DFT results

Compound & Space group & System & Theory & Remark & Result \\
\hline
Fe2Ni5Rh & Pbam & - & r2SCAN+SOC & - & magnetocrystalline anisotropy coefficient 0.18 MJ/m³; MAE 0.015 meV per magnetic atom; anisotropy field B$_{a}$ 0.34 T; magnetic hardness parameter κ 0.35; theoretical (BH)_max 274 kJ/m³ \\
CaCrZr2N4 & Cmcm & - & r2SCAN+SOC & - & magnetocrystalline anisotropy coefficient 0.057 MJ/m³; MAE 0.036 meV per magnetic atom \\
monoclinic PdAuO$_{2}$ & C2/m, no. 12 & recoil-free γ-ray resonance absorption by gold-197 & r2SCAN & - & Au quadrupole splitting -2.51 mm/s; principal EFG component V$_{zz}$ at the Au site -23.7 ×10²¹ V/m²; (V$_{xx}$ − V$_{yy}$)/V$_{zz}$ at the Au site 0.03 \\
cubic barium fluoride (111)/α-BaCu$_{2}$Se$_{2}$(101) junction & - & - & r2SCAN+rVV10 & - & work of separation W$_{sep}$ 0.51 J/m^2; shortest interatomic distance across the interface 2.31 Å; interface dipole (ID) -0.93 eV \\
Cs2CrSnCl6 & I4/mmm & - & r2SCAN+U+rVV10 & - & net spin moment 0.00 μB/atom \\
monoclinic C$_{12}$N$_{2}$F$_{10}$ & C2/c, no. 15 & - & r2SCAN+rVV10 shifted to the HSE06 gap & - & Abbe's number 5.5 \\
rhombohedral Ba$_{6}$IrPt$_{2}$ & R$\bar{3}$, no. 148 & - & r2SCAN & - & principal EFG component V$_{zz}$ at the Ir site -2.83 ×10²¹ V/m²; (V$_{xx}$ − V$_{yy}$)/V$_{zz}$ at the Ir site 0.00 \\
β-Ga$_{2}$O$_{3}$ & C2/m, no. 12 & Ge–vacancy defect pair (GeGa–VO) & HSE06 & Ge_Ga–v_O(+3) is lower with its parts further apart & total magnetic moment in charge state +3 0 μB \\
SrCa2Pd7Pt2 & R-3m & - & r2SCAN & - & principal EFG component V$_{zz}$ at the Pt site -7.10 ×10²¹ V/m²; (V$_{xx}$ − V$_{yy}$)/V$_{zz}$ at the Pt site 0.00 \\
orthorhombic Sr$_{2}$AuIn$_{3}$ & Fmmm, no. 69 & recoil-free γ-ray resonance absorption by gold-197 & r2SCAN & - & Au quadrupole splitting 3.61 mm/s; principal EFG component V$_{zz}$ at the Au site 34.0 ×10²¹ V/m²; (V$_{xx}$ − V$_{yy}$)/V$_{zz}$ at the Au site 0.04 \\
CrMnCo2 & I4/mmm & - & r2SCAN+SOC & - & magnetocrystalline anisotropy coefficient -1.14 MJ/m³; MAE -0.085 meV per magnetic atom \\
rhombohedral HgGa$_{4}$As$_{4}$S & R3m, no. 160 & - & r2SCAN & - & one-dimensional r.m.s. amplitude of vibration of mercury atoms at 298 K 0.155 Å; one-dimensional r.m.s. amplitude of vibration of gallium atoms at 298 K 0.097 Å; one-dimensional r.m.s. amplitude of vibration of arsenic atoms at 298 K 0.091 Å; one-dimensional r.m.s. amplitude of vibration of sulfur atoms at 298 K 0.112 Å \\